DFT results

Cs₃V₂Cl₉ [P3̄m1], double counting: following, kelvin: 600; PBEsol+DMFT at 600 K; magnetic-ion contribution to the states at the poorer edge of that gap 81 %